Crystal & Case & Method & Remark & Result \\
\hline
rupture of the Sn–N linkage of SnF₃-NHSn(OH)₃, a molecular model of the oxidised tin nitride surface, by the F⁻ anion in aqueous medium & 3 further explicit waters, etchant at 1 mol/L, a path on which the metal first binds the new group & ωB97M-V/SMD//B3LYP-D4 & this method missed its lab check; a lower path may exist; the metal has fewer neighbors than in many solids, so may react far more easily than its film; the metal may hold too few waters; ωB97M-V's barriers on metals are below measured ones; forms with a further bridge, which can be much lower, were left out & gas-phase ΔE_el part of the activation Gibbs energy at 25 °C 130.8 kJ/mol; continuum solvation contribution to ΔG‡ at 25 °C -20.7 kJ/mol; ZPE part of the Gibbs barrier (25 °C) -3.4 kJ/mol; thermal enthalpy correction to ΔG‡ (excluding ZPE) at 25 °C 1.0 kJ/mol; entropic component of the activation free energy (−TΔS, 25 °C) -2.2 kJ/mol \\
thermal (plasma-free) ALD of Ir on Ir(111), Ir(CH₂CHCH₂)(CO)₃ + O₂ chemistry & doses: 10 Pa for 2 s then 100 Pa for 10 s, with 5 s purges & a mean-field microkinetic model on optB88-vdW//rev-vdW-DF2 (worse than guessing on published processes) & this model missed its lab check; the model has no sink for the precursor's carbon, so any that stays limits growth; self-limited growth; growth that counts as self-limited may still rise with the dose & net Ir growth per cycle at 200 °C 12 atoms/nm² \\